Task: estimate the hybrid DFT (HSE06) result for a neutral O-site vacancy (next to 1 Mg, 2 Sn and 1 Zn) in monoclinic ZnSnMg2O4 [Pm] (32 atoms per supercell).
Answer: calculated widest band gap in the vicinity of the Fermi level 1.238 eV and calculated occupied-unoccupied gap 1.238 eV

Task: estimate the GW (G0W0 from r²SCAN) result for orthorhombic FeNa2Se2 [Ibam] (remark: not the ground state).
Answer: calculated widest band gap in the vicinity of the Fermi level 1.532 eV and calculated occupied-unoccupied gap 1.532 eV

Task: estimate the MS-B86bl result for a neutral Cd-site vacancy (site 1 of 6) in orthorhombic Cd2SeTe [Pmm2] (24 atoms per supercell) (remark: doubtful: the moment doesn't fit the electron count, so bands are partly filled on this k-mesh).
Answer: calculated widest band gap in the vicinity of the Fermi level 0.822 eV and calculated occupied-unoccupied gap 0.000 eV

Task: estimate the r²SCAN+D3(BJ) result for Ga-site Au in hexagonal GaN (site fraction 1/18).
Answer: calculated widest band gap in the vicinity of the Fermi level 1.094 eV and calculated occupied-unoccupied gap 0.000 eV
When undoped GaN (P63mc) is measured, the band gap is 3.4 eV (bulk).